First-principles data

DD-r²SCAN predicts that C on Si's site next to F on C's site in 4H-SiC (P63mc) (on the hexagonal site of Si and the quasi-cubic site of C, and after taking an electron on the hexagonal site of C and the hexagonal site of Si, net spin 1 μB at charge -2 and 0 μB at charge -3, in a metastable form at charge -3) (remark: one charge is never the lowest (negative U); such values missed their lab check) has a structural relaxation energy of the q = -2 state from the atomic positions of the q = -3 state of 0.48 eV, a Huang–Rhys factor in charge state -2, starting from the geometry of charge state -3 of 11, a ħΩ (charge -2, -2/-3 configuration coordinate) of 40 meV, a structural relaxation energy of the q = -3 state from the atomic positions of the q = -2 state of 0.50 eV, a Huang–Rhys factor in charge state -3, starting from the geometry of charge state -2 of 11 and a ħΩ (charge -3, -2/-3 configuration coordinate) of 38 meV.